CHGNet 0.3.0 (machine-learned potential) run on VTi3Si8 (C222, orthorhombic), under biaxial strain of +2% in the (001) plane, other dimensions fixed finished: strain energy = 8.920 meV per atom, average of the two in-plane principal stresses (tension taken as positive) = 5.045 GPa
SevenNet-0+D3(BJ) (machine-learned potential) run on Zr2SrPbO6 (Cmmm, orthorhombic) finished: enthalpy of formation = -2.9 eV atom⁻¹
PET-OMat-S (machine-learned potential) run on HfBa2Te4 (I4/mmm, tetragonal), +0.8% (001) biaxial strain finished: cell volume per atom = 39 Å3/atom
MACE-MPA-0 (machine-learned potential) run on NbTaC2 (P4/mmm, tetragonal) finished: softest optical mode frequency at q = 0 (negative if unstable) = 139.9 cm^-1
MACE-MPA-0 (machine-learned potential) run on Heusler AlRu2Ti finished: G_Hill = 104.5 GPa, polycrystalline Young's modulus (Hill) = 266.9 GPa, elastic modulus C11 = 392.7 GPa, elastic modulus C12 = 102.0 GPa, elastic modulus C44 = 83.64 GPa, Poisson's ratio from the Hill-averaged bulk and shear moduli = 0.276
AM05 run on aurous bromide (AuBr) (I4_1/amd, tetragonal), at p = 2 GPa finished: hole effective mass (harmonic mean over directions) = 0.326 m_e
RPBE run on body-centered tetragonal zinc monoxide finished: hole effective mass (harmonic mean over directions) = 0.487 m_e [experimental value: ZnO (wurtzite, P63mc): hole mass = 0.59 m_e (single value)]
r2SCAN run on θ-dinickel silicide (P6_3/mmc, hexagonal) finished: near-Fermi-level density of states (DOS, window half-width ≈ 0.2 eV) = 0.520 states/eV per atom